At the r2SCAN meta-GGA level, a (1 1 0)-oriented FeCoPdNi surface in #99 (film 7.2 angstroms in thickness) (remark: doubtful: it includes the strain energy of another functional's geometry) shows a specific surface energy of 1.94 J/m2.
At the MACE-MPA-0 (machine-learned potential) level, the (100) surface of Sr4Bi2O in I4mm (12.4 Å film) (remark: doubtful) shows a specific surface energy of 0.57 J/m2.
According to HSE06 hybrid DFT, a (1 0 1)-oriented Rb2TeBr4I2 surface in #87 (film 12.7 angstroms in thickness) has a specific surface energy of 0.04 J/m2.
According to r2SCAN meta-GGA, a (1 1 0)-oriented SrZrPd2 surface in #123 (film 7.2 angstroms in thickness) has a specific surface energy of 0.90 J/m2.
According to DFT (PBEsol), the (010) surface of URuB4 in Cmmm (4.7 Å film) has a specific surface energy of 3.20 J/m2.
At the DFT (PBEsol) level, a (1 1 0)-oriented FePd2Zn surface in #123 (film 3.9 angstroms in thickness) shows a specific surface energy of 1.83 J/m2.
According to PET-OMat-S (machine-learned potential), a (1 0 1)-oriented Pd5Cu4 surface in #139 (film 10.1 angstroms in thickness) has a specific surface energy of 1.54 J/m2.
According to HSE06 hybrid DFT, the (100) surface of Ba6CaMg in I4/mmm (15.9 Å film) (remark: doubtful: it includes the strain energy of another functional's geometry) has a specific surface energy of 0.32 J/m2.
At the DFT (PBEsol) level, a (11-20)-oriented KIrS2 surface in #160 (film 16.6 angstroms in thickness) shows a specific surface energy of 0.96 J/m2.
At the r2SCAN+SOC level, the (100) surface of InGaS2 in C2/c (11.7 Å film) shows a specific surface energy of 0.09 J/m2.
According to PET-OMat-S (machine-learned potential), the (110) surface of SrCa5Zn4 in P4/mmm (7.8 Å film) has a specific surface energy of 0.46 J/m2.
According to DFT (PBEsol), a (10-10)-oriented ScAu2Zn2Ga surface in #164 (film 11.6 angstroms in thickness) has a specific surface energy of 1.23 J/m2.